{"compound": "cubic Y₂O₃", "system": "Al on the Y site, Y site, CN = 6 (O), d_avg = 2.28 Å, M = 2 μB (q = +2), 1 μB (q = +1)", "method": "HSE", "remark": "the host also self-traps holes; such energies were too low in their lab check", "vertical photoionization energy (hole release from charge +2) [eV]": 1.80}